According to HSE06 hybrid DFT, monoclinic intermetallic La5Ga4 [No. 12] has a DOS near EF (about ±0.2 eV) of 0.587 states/eV per atom.

According to HSE06 hybrid DFT, monoclinic Ba2La2Cu2Se3S3 [No. 6] (+4.5% (001) biaxial strain) has an average volume per atom of 29.6 A^3/atom.